At the r²SCAN+rVV10 level, a free-standing (1̄01) slab of monoclinic (P21/c) HfO₂ with 8 cation layers (NH-for-O exchange at a coverage of 1 per 35 Å² on each surface) (remark: not checked against measurements) shows a surface stress σs parallel to the 5.18 Å side of the cell (+ tensile, − compressive) of -1.86 N/m, a surface stress component perpendicular to the 5.18 Å axis (positive in tension) of 4.81 N/m and an absolute value of the shear surface stress τxy with x parallel to the 5.18 Å lattice vector of 0.01 N/m.